1. amorphous MgSiO3: r²SCAN on r²SCAN+rVV10 cells (remark: a learned potential made the glass) static dielectric constant 7.14, electronic dielectric constant 2.53